crystal, space group, case, method, remark, result
In2NP, P3m1, "Te substituting for P (site 1 of 2), 1 in 8", HSE06 hybrid DFT, doubtful: it includes the strain energy of another functional's geometry, substitution energy E_sub 0.4 eV
ZnCu2Au(100) surface, "I-4m2, #119", 3.8 Å thick, r2SCAN meta-GGA, -, calculated VBM–CBM gap 0.0 eV
Al5AgCoRu3, "Cm, #8", "Ir(Ru) center (next to 1 Ag, 7 Al, 2 Co and 4 Ru), on 1 of 9 sublattice sites", DFT (PBEsol), -, substitution energy E_sub -0.3 eV
potassium tribromide (KBr3), "P-1, #2", "(001) surface, 21.0 Å thick", WC, -, VBM depth below vacuum 6.0 eV